Simulation summary

r2SCAN+U predicts that Ge3 Mn2 O8 [C2/m] has a mean free path at which the normalized cumulative κ_ph reaches 0.5 at 300 K in r²SCAN+U BTE calculations of 50.3 nm and a four-phonon scattering fraction for heat-carrying modes at 300 K from the Boltzmann transport equation with r2SCAN+U of 4.1 %.
r2SCAN+U predicts that Co4 Nb2 O9 [P-3c1] has a mean free path at which the normalized cumulative κ_ph reaches 0.5 at 300 K in r²SCAN+U BTE calculations of 32.7 nm and a four-phonon scattering fraction for heat-carrying modes at 300 K from the Boltzmann transport equation with r2SCAN+U of 9.0 %.
r2SCAN+U predicts that Mg3 O4 V1 [R-3m] has a mean free path at which the normalized cumulative κ_ph reaches 0.5 at 300 K in r²SCAN+U BTE calculations of 24.5 nm and a four-phonon scattering fraction for heat-carrying modes at 300 K from the Boltzmann transport equation with r2SCAN+U of 8.3 %.
r2SCAN+U gives GeVO4 [I41md] a mean free path at which the normalized cumulative κ_ph reaches 0.5 at 300 K in r²SCAN+U BTE calculations of 48.5 nm and a four-phonon scattering fraction for heat-carrying modes at 300 K from the Boltzmann transport equation with r2SCAN+U of 3.9 %.
r2SCAN+U gives CaCuO2 [P4/mmm] a mean free path at which the normalized cumulative κ_ph reaches 0.5 at 300 K in r²SCAN+U BTE calculations of 9.6 nm, a four-phonon scattering fraction for heat-carrying modes at 300 K from the Boltzmann transport equation with r2SCAN+U of 15.0 % and an increase in κ_L for isotopically pure versus natural material at 300 K in r2SCAN+U of 1.4 %.
r2SCAN+U predicts that O6 Sr1 W2 [C2/m] has a mean free path at which the normalized cumulative κ_ph reaches 0.5 at 300 K in r²SCAN+U BTE calculations of 22.3 nm and a four-phonon scattering fraction for heat-carrying modes at 300 K from the Boltzmann transport equation with r2SCAN+U of 6.0 %.
r2SCAN+U predicts that Hf1 O4 V1 [C2/m] has a mean free path at which the normalized cumulative κ_ph reaches 0.5 at 300 K in r²SCAN+U BTE calculations of 55.6 nm and a four-phonon scattering fraction for heat-carrying modes at 300 K from the Boltzmann transport equation with r2SCAN+U of 7.9 %.
r2SCAN+U gives Ge3 Ni2 O8 [C2/m] a mean free path at which the normalized cumulative κ_ph reaches 0.5 at 300 K in r²SCAN+U BTE calculations of 102.5 nm and a four-phonon scattering fraction for heat-carrying modes at 300 K from the Boltzmann transport equation with r2SCAN+U of 2.9 %.
r2SCAN+U predicts that Mg4 Mn1 O5 [I4/m] has a mean free path at which the normalized cumulative κ_ph reaches 0.5 at 300 K in r²SCAN+U BTE calculations of 84.3 nm and a four-phonon scattering fraction for heat-carrying modes at 300 K from the Boltzmann transport equation with r2SCAN+U of 6.1 %.
r2SCAN+U gives NbV3O8 [Cm] a mean free path at which the normalized cumulative κ_ph reaches 0.5 at 300 K in r²SCAN+U BTE calculations of 36.2 nm and a four-phonon scattering fraction for heat-carrying modes at 300 K from the Boltzmann transport equation with r2SCAN+U of 6.9 %.
r2SCAN+U predicts that Mg1 Ni1 O2 [P4/nmm] has a mean free path at which the normalized cumulative κ_ph reaches 0.5 at 300 K in r²SCAN+U BTE calculations of 123.7 nm and a four-phonon scattering fraction for heat-carrying modes at 300 K from the Boltzmann transport equation with r2SCAN+U of 5.5 %.
r2SCAN+U gives Cu2 Hg1 O4 Rb4 [Pmna] a mean free path at which the normalized cumulative κ_ph reaches 0.5 at 300 K in r²SCAN+U BTE calculations of 5.9 nm and a four-phonon scattering fraction for heat-carrying modes at 300 K from the Boltzmann transport equation with r2SCAN+U of 19.0 %.
r2SCAN+U gives Fe1 O6 S2 [P-1] a mean free path at which the normalized cumulative κ_ph reaches 0.5 at 300 K in r²SCAN+U BTE calculations of 20.3 nm and a four-phonon scattering fraction for heat-carrying modes at 300 K from the Boltzmann transport equation with r2SCAN+U of 27.1 %.
r2SCAN+U predicts that CaNi2(VO)2(PO4)4 [Pmc21] has a mean free path at which the normalized cumulative κ_ph reaches 0.5 at 300 K in r²SCAN+U BTE calculations of 14.1 nm and a four-phonon scattering fraction for heat-carrying modes at 300 K from the Boltzmann transport equation with r2SCAN+U of 13.8 %.
r2SCAN+U predicts that Al1 Mo1 O4 [Cmmm] has a mean free path at which the normalized cumulative κ_ph reaches 0.5 at 300 K in r²SCAN+U BTE calculations of 32.6 nm and a four-phonon scattering fraction for heat-carrying modes at 300 K from the Boltzmann transport equation with r2SCAN+U of 4.8 %.
r2SCAN+U predicts that O3 Ti1 V1 [R3c] has a mean free path at which the normalized cumulative κ_ph reaches 0.5 at 300 K in r²SCAN+U BTE calculations of 35.7 nm, a four-phonon scattering fraction for heat-carrying modes at 300 K from the Boltzmann transport equation with r2SCAN+U of 3.3 % and an increase in κ_L for isotopically pure versus natural material at 300 K in r2SCAN+U of 0.5 %.
r2SCAN+U predicts that Ni4Ta2O9 [P-3c1] has a mean free path at which the normalized cumulative κ_ph reaches 0.5 at 300 K in r²SCAN+U BTE calculations of 83.5 nm and a four-phonon scattering fraction for heat-carrying modes at 300 K from the Boltzmann transport equation with r2SCAN+U of 4.7 %.
r2SCAN+U predicts that Sc3MoO6 [R-3] has a mean free path at which the normalized cumulative κ_ph reaches 0.5 at 300 K in r²SCAN+U BTE calculations of 64.0 nm and a four-phonon scattering fraction for heat-carrying modes at 300 K from the Boltzmann transport equation with r2SCAN+U of 2.5 %.
r2SCAN+U gives Mg1 O4 Si1 V1 [Pnma] a mean free path at which the normalized cumulative κ_ph reaches 0.5 at 300 K in r²SCAN+U BTE calculations of 37.7 nm and a four-phonon scattering fraction for heat-carrying modes at 300 K from the Boltzmann transport equation with r2SCAN+U of 4.0 %.
r2SCAN+U predicts that CoCr(BO3)2 [P2/c] has a mean free path at which the normalized cumulative κ_ph reaches 0.5 at 300 K in r²SCAN+U BTE calculations of 76.5 nm and a four-phonon scattering fraction for heat-carrying modes at 300 K from the Boltzmann transport equation with r2SCAN+U of 2.0 %.
r2SCAN+U predicts that Al2 Mn1 O4 [Pnma] has a mean free path at which the normalized cumulative κ_ph reaches 0.5 at 300 K in r²SCAN+U BTE calculations of 27.7 nm and a four-phonon scattering fraction for heat-carrying modes at 300 K from the Boltzmann transport equation with r2SCAN+U of 5.6 %.
r2SCAN+U predicts that Co1 Na1 O2 [Pna2_1] has a mean free path at which the normalized cumulative κ_ph reaches 0.5 at 300 K in r²SCAN+U BTE calculations of 15.4 nm and a four-phonon scattering fraction for heat-carrying modes at 300 K from the Boltzmann transport equation with r2SCAN+U of 16.0 %.